Simulation summary

| Compound | Symmetry | Method | Calculated VBM–CBM gap [eV] |
|---|---|---|---|
| tetragonal Hg₂Ti₂O(PO₄)₂ | #87 | r2SCAN+rVV10 | 1.61 |